Calculations on Fe on a lattice site in diamond (C) (ground-state structure at each charge state q) with DFT-HSE06 yield a relaxation volume at charge -1, Fermi level at the top of the valence band of 8.6 Å³, a relaxation volume for q = -1, EF at the CBM of 7.7 Å³, a sensitivity of the defect formation energy to biaxial tensile strain in the (001) plane, charge state -1, electron chemical potential at the VBM of -443 meV/%, a strain derivative of the defect formation energy for uniaxial stress along [110] (tensile strain positive), charge state -1, EF at the VBM, minimum over defect orientations of -258 meV/% and a maximum strain derivative of the defect formation energy over orientations, uniaxial tension along [110], charge state -1, Fermi level at the VBM of -181 meV/%.
With DFT-r2SCAN, we obtain for a vacancy–N defect pair (V_O–N_O) in cubic Sc₂O₃ (ground-state structure at each charge state q) (remark: not checked against measurements) a V_rel (q = 0) of 2.8 Å³.
With DFT-HSE06, we obtain for C on Si's site next to Ge on Si's site in β-Si3N4 (P63/m) (in its lowest form at each charge) (remark: not checked against measurements) a relaxation volume at charge -1, Fermi level at the top of the valence band of 0.0 Å³ and a relaxation volume for q = -1, EF at the CBM of -2.2 Å³.
With DFT-PBEsol, we obtain for interstitial P in BN (F-43m) (in the lowest form on its migration path) (remark: a rival form or path lies close; not checked against measurements) a relaxation volume at charge +1, Fermi level at the top of the valence band of 16.7 Å³ and a relaxation volume for q = +1, EF at the CBM of 17.1 Å³.
With DFT-r2SCAN, we obtain for F at an interstitial site in Nb₂N (P3̄1m) (another low-energy site, F with 6 Nb and 8 N neighbors, 2.18 Å from the nearest ideal Nb lattice position) (remark: rough, from a coarse k-mesh) a V_rel of 5.4 Å³.
Calculations on La diffusing interstitially in Ta₅N₆ (P6₃/mcm) with DFT-r2SCAN yield a saddle-point relaxation volume of 32.7 Å³, a minimum La-N distance at the transition state of 2.22 Å and a minimum La-Ta distance at the transition state of 2.70 Å.
With DFT-r2SCAN, we obtain for a Ge–F defect pair (Ge_Al–F_O) in α-Al₂O₃ (R3̄c) (ground-state structure at each charge state q) (remark: the pair may not be bound; not checked against measurements) a relaxation volume at charge +2, Fermi level at the top of the valence band of 4.7 Å³, a relaxation volume for q = +2, EF at the CBM of 20.6 Å³, a sensitivity of the defect formation energy to biaxial tensile strain in the (001) plane, charge state +2, electron chemical potential at the VBM of 46 meV/%, a strain derivative of the defect formation energy for uniaxial stress along [100] (tensile strain positive), charge state +2, EF at the VBM, minimum over defect orientations of -17 meV/% and a maximum strain derivative of the defect formation energy over orientations, uniaxial tension along [100], charge state +2, Fermi level at the VBM of 38 meV/%.
Calculations on a vacancy–Ge defect pair (V_O–Ge_Y) in C-type Y₂O₃ (ground-state structure at each charge state q) with DFT-HSE06 (remark: not checked against measurements) yield a relaxation volume at charge -1, Fermi level at the top of the valence band of 2.6 Å³, a relaxation volume for q = -1, EF at the CBM of -2.0 Å³, a minimum dE_f/dε over defect orientations for biaxial tensile strain in the (001) plane, q = -1, EF at the VBM of -39 meV/%, a maximum dE_f/dε over defect orientations for biaxial tensile strain in the (001) plane, q = -1, EF at the VBM of -16 meV/%, a strain derivative of the defect formation energy for uniaxial stress along [110] (tensile strain positive), charge state -1, EF at the VBM, minimum over defect orientations of -58 meV/% and a maximum strain derivative of the defect formation energy over orientations, uniaxial tension along [110], charge state -1, Fermi level at the VBM of 45 meV/%.
Calculations on a Hf-on-Ga substitution in zinc-blende GaP (ground-state structure at each charge state q) with DD-r²SCAN (remark: not checked against measurements) yield a relaxation volume at charge +1, Fermi level at the top of the valence band of 13.0 Å³, a relaxation volume for q = +1, EF at the CBM of 10.1 Å³, a sensitivity of the defect formation energy to biaxial tensile strain in the (001) plane, charge state +1, electron chemical potential at the VBM of -84 meV/% and a ∂E_form/∂ε for [110] uniaxial loading with free lateral relaxation, tensile strain positive, charge +1, Fermi energy at the VBM of -41 meV/%.
Calculations on Sc on Hf's site next to Ta on Hf's site in HfZrO4 (Pc) (an ordered alloy, in its lowest form at each charge) with DFT-r2SCAN (remark: not checked against measurements) yield a relaxation volume at charge +1, Fermi level at the top of the valence band of -2.8 Å³ and a relaxation volume for q = +1, EF at the CBM of -0.8 Å³.
Calculations on a vacancy–Y defect pair (V_O–Y_La) in A-La₂O₃ (ground-state structure at each charge state q) with DFT-r2SCAN (remark: not checked against measurements) yield a relaxation volume at charge +2, Fermi level at the top of the valence band of -2.6 Å³, a relaxation volume for q = +2, EF at the CBM of -2.0 Å³, a sensitivity of the defect formation energy to biaxial tensile strain in the (001) plane, charge state +2, electron chemical potential at the VBM of 158 meV/% and a ∂E_form/∂ε for [100] uniaxial loading with free lateral relaxation, tensile strain positive, charge +2, Fermi energy at the VBM of 30 meV/%.
Calculations on a vacancy–Fe defect pair (V_Ga–Fe_Ga) in wurtzite GaN (P6₃mc) (ground-state structure at each charge state q) with DD-r²SCAN (remark: the spin is unsure; not checked against measurements) yield a V_rel (q = 0) of 3.8 Å³, a rate of change of formation energy with (001) in-plane biaxial tensile strain at charge 0 of -86 meV/%, a strain sensitivity of the defect formation energy under [100] uniaxial tensile stress, signed minimum over orientations (q = 0) of -31 meV/% and a dE_f/dε for uniaxial stress ∥ [100] (ε > 0 in tension, q = 0, max. over orientations) of -25 meV/%.
With DFT-HSE06, we obtain for a Mg–Mg defect pair (Mg_Si–Mg_Si) in α-quartz SiO₂ (ground-state structure at each charge state q) (remark: not checked against measurements) a relaxation volume at charge -2, Fermi level at the top of the valence band of 27.8 Å³, a relaxation volume for q = -2, EF at the CBM of -5.9 Å³, a sensitivity of the defect formation energy to biaxial tensile strain in the (001) plane, charge state -2, electron chemical potential at the VBM of -58 meV/%, a strain derivative of the defect formation energy for uniaxial stress along [100] (tensile strain positive), charge state -2, EF at the VBM, minimum over defect orientations of -67 meV/% and a maximum strain derivative of the defect formation energy over orientations, uniaxial tension along [100], charge state -2, Fermi level at the VBM of 35 meV/%.
With DFT-HSE06, we obtain for a Cl–Be defect pair (Cl_C–Be_Si) in 4H-SiC (P6₃mc) (ground-state structure at each charge state q) (remark: not checked against measurements) a relaxation volume at charge +1, Fermi level at the top of the valence band of 6.8 Å³, a relaxation volume for q = +1, EF at the CBM of 7.1 Å³, a sensitivity of the defect formation energy to biaxial tensile strain in the (001) plane, charge state +1, electron chemical potential at the VBM of -216 meV/%, a strain derivative of the defect formation energy for uniaxial stress along [100] (tensile strain positive), charge state +1, EF at the VBM, minimum over defect orientations of -89 meV/% and a maximum strain derivative of the defect formation energy over orientations, uniaxial tension along [100], charge state +1, Fermi level at the VBM of -83 meV/%.
Calculations on an O–In defect pair (Oᵢ–In_Ga) in beta-Ga₂O₃ (C2/m) (ground-state structure at each charge state q) with DD-r²SCAN (remark: the pair may not be bound; not checked against measurements) yield a V_rel (q = 0) of 15.2 Å³, a rate of change of formation energy with (001) in-plane biaxial tensile strain at charge 0 of -231 meV/% and a dE_f/dε (uniaxial stress ∥ [100], tensile ε > 0, q = 0) of -21 meV/%.
Calculations on an O-on-Sb substitution in GaSb-I (ground-state structure at each charge state q) with DD-r²SCAN (remark: not checked against measurements) yield a relaxation volume at charge +1, Fermi level at the top of the valence band of -21.9 Å³, a relaxation volume for q = +1, EF at the CBM of 1.3 Å³, a sensitivity of the defect formation energy to biaxial tensile strain in the (001) plane, charge state +1, electron chemical potential at the VBM of 87 meV/%, a strain derivative of the defect formation energy for uniaxial stress along [110] (tensile strain positive), charge state +1, EF at the VBM, minimum over defect orientations of -1 meV/% and a maximum strain derivative of the defect formation energy over orientations, uniaxial tension along [110], charge state +1, Fermi level at the VBM of 85 meV/%.
Calculations on interstitial Ca in Cu2O (Pn-3m) (in the lowest form on its migration path) with DFT-r2SCAN (remark: a rival form or path lies close; not checked against measurements) yield a relaxation volume at charge +2, Fermi level at the top of the valence band of 9.0 Å³ and a relaxation volume for q = +2, EF at the CBM of 14.8 Å³.
With DFT-r2SCAN, we obtain for interstitial C in zinc-blende GaAs (F-43m) (in its lowest form at each charge) (remark: the spin is unsure) a V_rel (q = 0) of 14.4 Å³, a (dE_f/dε_∥)_min over orientations, (001) biaxial strain, tension positive, q = 0 of -131 meV/%, an upper bound over defect orientations of the formation energy change per unit tensile biaxial strain in the (001) plane, defect charge 0 of 37 meV/%, a strain sensitivity of the defect formation energy under [110] uniaxial tensile stress, signed minimum over orientations (q = 0) of -64 meV/% and a dE_f/dε for uniaxial stress ∥ [110] (ε > 0 in tension, q = 0, max. over orientations) of 58 meV/%.
Calculations on a vacancy–N defect pair (V_Ge–N_Ge) in diamond-cubic Ge (Fd3̄m) (ground-state structure at each charge state q) with DD-r²SCAN yield a V_rel (q = 0) of -32.9 Å³, a (dE_f/dε_∥)_min over orientations, (001) biaxial strain, tension positive, q = 0 of 169 meV/%, an upper bound over defect orientations of the formation energy change per unit tensile biaxial strain in the (001) plane, defect charge 0 of 255 meV/%, a strain sensitivity of the defect formation energy under [110] uniaxial tensile stress, signed minimum over orientations (q = 0) of 8 meV/% and a dE_f/dε for uniaxial stress ∥ [110] (ε > 0 in tension, q = 0, max. over orientations) of 242 meV/%.
Calculations on a Bi-on-Zn substitution in sphalerite ZnTe (ground-state structure at each charge state q) with DD-r²SCAN (remark: not checked against measurements) yield a V_rel (q = 0) of 28.1 Å³, a rate of change of formation energy with (001) in-plane biaxial tensile strain at charge 0 of -81 meV/%, a strain sensitivity of the defect formation energy under [110] uniaxial tensile stress, signed minimum over orientations (q = 0) of -51 meV/% and a dE_f/dε for uniaxial stress ∥ [110] (ε > 0 in tension, q = 0, max. over orientations) of -30 meV/%.
Calculations on a Zn–Ag defect pair (Znᵢ–Ag_Zn) in wurtzite ZnO (P6₃mc) (ground-state structure at each charge state q) with DD-r²SCAN (remark: not checked against measurements) yield a relaxation volume at charge +1, Fermi level at the top of the valence band of 18.2 Å³, a relaxation volume for q = +1, EF at the CBM of 20.7 Å³, a sensitivity of the defect formation energy to biaxial tensile strain in the (001) plane, charge state +1, electron chemical potential at the VBM of -152 meV/%, a strain derivative of the defect formation energy for uniaxial stress along [100] (tensile strain positive), charge state +1, EF at the VBM, minimum over defect orientations of -43 meV/% and a maximum strain derivative of the defect formation energy over orientations, uniaxial tension along [100], charge state +1, Fermi level at the VBM of -38 meV/%.
With DFT-r2SCAN, we obtain for a H–Sc defect pair (Hᵢ–Sc_Hf) in monoclinic HfO₂ (ground-state structure at each charge state q) (remark: not checked against measurements) a V_rel (q = 0) of 0.0 Å³, a rate of change of formation energy with (001) in-plane biaxial tensile strain at charge 0 of -44 meV/% and a dE_f/dε (uniaxial stress ∥ [100], tensile ε > 0, q = 0) of -17 meV/%.
With DFT-r2SCAN, we obtain for a vacancy–O defect pair (V_Ti–Oᵢ) in Al₃Ti (I4/mmm) (tetragonal D0_22-ordered, space group I4/mmm (No. 139)) a relaxation volume in a 256-site supercell of 2.7 Å³, a separation between the defect atom and its nearest Al neighbour of 1.82 Å and a d(O–vac) of 1.82 Å.
Calculations on Ge on Al's site next to Sc on Al's site in wurtzite AlN (P63mc) (in its lowest form at each charge) with DD-r²SCAN (remark: not checked against measurements) yield a relaxation volume at charge +1, Fermi level at the top of the valence band of 7.5 Å³, a relaxation volume for q = +1, EF at the CBM of 14.5 Å³, a sensitivity of the defect formation energy to biaxial tensile strain in the (001) plane, charge state +1, electron chemical potential at the VBM of -92 meV/%, a strain derivative of the defect formation energy for uniaxial stress along [100] (tensile strain positive), charge state +1, EF at the VBM, minimum over defect orientations of -42 meV/% and a maximum strain derivative of the defect formation energy over orientations, uniaxial tension along [100], charge state +1, Fermi level at the VBM of -27 meV/%.
Calculations on a Mo-on-Sn substitution in rutile SnO₂ (ground-state structure at each charge state q) with DFT-r2SCAN (remark: not checked against measurements) yield a V_rel (q = 0) of -1.5 Å³.
With DFT-r2SCAN, we obtain for Cr at an interstitial site in bixbyite In₂O₃ (Ia3̄) (in the lowest-lying minimum on its diffusion path) (remark: depends on the cell's size; a rival form or path lies close; an unsure charge correction; not checked against measurements) a relaxation volume at charge +3, Fermi level at the top of the valence band of 10.5 Å³ and a relaxation volume for q = +3, EF at the CBM of 26.7 Å³.
Calculations on oxygen trapped by the molybdenum vacancy in MoSi₂ (I4/mmm) (O adjacent to 3 Si) with DFT-r2SCAN (remark: rough, from a coarse k-mesh) yield a V_rel of 1.1 Å³.
With DFT-r2SCAN, we obtain for a Ti-on-Ge substitution in hexagonal GeO₂ (ground-state structure at each charge state q) (remark: not checked against measurements) a V_rel (q = 0) of 9.9 Å³, a rate of change of formation energy with (001) in-plane biaxial tensile strain at charge 0 of -39 meV/%, a strain sensitivity of the defect formation energy under [100] uniaxial tensile stress, signed minimum over orientations (q = 0) of -21 meV/% and a dE_f/dε for uniaxial stress ∥ [100] (ε > 0 in tension, q = 0, max. over orientations) of 2 meV/%.
With DD-r²SCAN, we obtain for an In–Bi defect pair (In_Si–Bi_Si) in diamond cubic Si (Fd3̄m) (ground-state structure at each charge state q) a V_rel (q = 0) of 25.9 Å³, a rate of change of formation energy with (001) in-plane biaxial tensile strain at charge 0 of -203 meV/%, a strain sensitivity of the defect formation energy under [110] uniaxial tensile stress, signed minimum over orientations (q = 0) of -100 meV/% and a dE_f/dε for uniaxial stress ∥ [110] (ε > 0 in tension, q = 0, max. over orientations) of -89 meV/%.
Calculations on a vacancy–Na defect pair (V_Cd–Na_Cd) in sphalerite-type CdTe (ground-state structure at each charge state q) with DFT-r2SCAN (remark: not checked against measurements) yield a relaxation volume at charge -1, Fermi level at the top of the valence band of -19.6 Å³, a relaxation volume for q = -1, EF at the CBM of -32.3 Å³, a minimum dE_f/dε over defect orientations for biaxial tensile strain in the (001) plane, q = -1, EF at the VBM of 0 meV/%, a maximum dE_f/dε over defect orientations for biaxial tensile strain in the (001) plane, q = -1, EF at the VBM of 97 meV/%, a strain derivative of the defect formation energy for uniaxial stress along [110] (tensile strain positive), charge state -1, EF at the VBM, minimum over defect orientations of -1 meV/% and a maximum strain derivative of the defect formation energy over orientations, uniaxial tension along [110], charge state -1, Fermi level at the VBM of 82 meV/%.
Calculations on a C–Be defect pair (C_As–Be_B) in cubic BAs (ground-state structure at each charge state q) with DFT-r2SCAN (remark: not checked against measurements) yield a relaxation volume at charge -1, Fermi level at the top of the valence band of -10.6 Å³, a relaxation volume for q = -1, EF at the CBM of -9.4 Å³, a sensitivity of the defect formation energy to biaxial tensile strain in the (001) plane, charge state -1, electron chemical potential at the VBM of 143 meV/%, a strain derivative of the defect formation energy for uniaxial stress along [110] (tensile strain positive), charge state -1, EF at the VBM, minimum over defect orientations of 63 meV/% and a maximum strain derivative of the defect formation energy over orientations, uniaxial tension along [110], charge state -1, Fermi level at the VBM of 77 meV/%.
With DFT-r2SCAN, we obtain for B on Mg's site next to Li on Mg's site in MgO (Fm-3m) (in its lowest form at each charge) (remark: not checked against measurements) a relaxation volume at charge -1, Fermi level at the top of the valence band of 1.0 Å³ and a relaxation volume for q = -1, EF at the CBM of -8.8 Å³.